Calculated properties

| crystal | space group | system | method | result |
|---|---|---|---|---|
| ScHfRhIr | F-43m | - | DFT-r2SCAN | formation enthalpy -1.05 eV atom⁻¹ |
| TaSe3 | P2_1/m | - | r2SCAN+rVV10 | Bader volume averaged over Ta sites 12.9 Å^3; Bader volume averaged over Se sites 24.8 Å^3 |
| Y4RuSb | C2/c | ruthenium-99 Mössbauer spectra | DFT-r2SCAN | Ru Mössbauer isomer shift with respect to ruthenium metal 0.15 mm/s; quadrupolar coupling constant at the Ru nucleus -0.75 mm/s; V_zz at the Ru nucleus -9.70 ×10²¹ V/m²; η_Q(Ru) 0.35 |
| Ba6AsP2N | P2_1/c | - | r2SCAN+rVV10 | nearest-neighbour Ba–N distance 2.72 Å; nearest-neighbour Ba–As distance 3.16 Å; nearest-neighbour Ba–P distance 3.18 Å |
| Hg2ReF6 | P-31m | - | r2SCAN+rVV10 | volume per atom 16.3 Å³ per atom |
| CaZnF4 | P2_1/c | - | DFT-r2SCAN | ΔE(VB1–VB2) 0.00 eV |
| Pt6Cu5Al | Cmmm | - | DFT-r2SCAN | interband part of Im ε(ω) at a photon energy of 3 eV 14; interband part of Im ε(ω) at a photon energy of 5 eV 5.4 |
| Au2BiP2 | C2/m | - | DFT-r2SCAN | number of 5d electrons per gold atom in filled states 9.6; centre of gravity of the occupied Au 5d states with respect to the top of the valence band -4.37 eV; number of 6s electrons per bismuth atom in filled states 1.9; centre of gravity of the occupied Bi 6s states with respect to the top of the valence band -11.00 eV; number of 6p electrons per bismuth atom in filled states 2.9; centre of gravity of the occupied Bi 6p states with respect to the top of the valence band -3.56 eV |
| La5Pb3As | P6_3/mcm | - | DFT-r2SCAN | density of states at the Fermi level with spin-orbit coupling 0.18 per eV per atom |
| Ag5Sb | Cmmm | - | DFT-r2SCAN | V_zz at the Sb nucleus 4.80 ×10²¹ V/m²; η_Q(Sb) 0.00; abs(C_Q) for Sb 63.0 MHz; maximum antimony nuclear quadrupole resonance (NQR) frequency 18.9 MHz |
| cubic BaFeO3 | Pm-3m | - | DFT-HSE06 | computed band gap in one spin channel 1.94 eV |
| Na2SiAs2 | Ibam | - | r2SCAN+SOC | valence-band spin splitting 0.00 meV; spin-splitting parameter α of the valence band 0.00 eV Å; CB spin splitting 0.00 meV; spin-splitting coefficient α_CB 0.00 eV Å |
| Ag2Au6Zn | P4_2/mnm | - | DFT-r2SCAN | wavelength at the reflectance minimum 440 nm; reflectance at the dip 38 % |
| Hf2WSi2 | P4/mbm | - | DFT-r2SCAN | formation enthalpy -0.74 eV atom⁻¹ |
| Mg17PdAl11 | Cm | - | DFT-r2SCAN | volume per atom 19.4 Å³ per atom |
| Cs2HgCl4 | Pnma | - | r2SCAN+rVV10 | mean atoms-in-molecules (AIM) charge on Cs 0.88 e; mean atoms-in-molecules (AIM) charge on Hg 0.83 e; mean atoms-in-molecules (AIM) charge on Cl -0.65 e |